Computed values

When Rb₃K₃Ag₂O₂ (P4mm, no. 99) is calculated with PBE+D4, the wavenumber of the lowest-lying optical phonon at the Brillouin zone centre (negative if imaginary) is 32.75 cm⁻¹.
When Y₂ScIn₃N₆ (C2, no. 5) ([001] axis strained uniaxially by +2.4%) is calculated with PBEsol, the elastic strain energy is 5.811 meV/atom and the axial stress under uniaxial loading (tensile positive) is 5.995 GPa.
When MnFe₄Co₂ (Fmm2, no. 42) (+0.8% (001) biaxial strain) is calculated with MACE-MPA-0 (machine-learned potential), the elastic strain energy is 1.603 meV/atom and the avg. in-plane stress (+ = tension) is 2.743 GPa.
When LiNbO3-type manganese titanate (+3% (0001) biaxial strain) is calculated with PBE (remark: doubtful), the hole effective mass (harmonic mean over directions) is 4.945 m₀.